First-principles data

Calculations on monoclinic NaCu₂Ag₃Cl₆ (sodium copper silver chloride) (C2, No. 5) with DFT (LDA) (remark: doubtful: it includes the strain energy of another functional's geometry) yield a mixing energy relative to CuAgCl₂ and NaAgCl₂ in the P-4m2 structure of -2.52 meV per atom.